First-principles data

CaAg in Cmcm
functional: derived from r²SCAN and from the RPA on the volume (on r²SCAN's orbitals)
RPA contraction: 1.1 %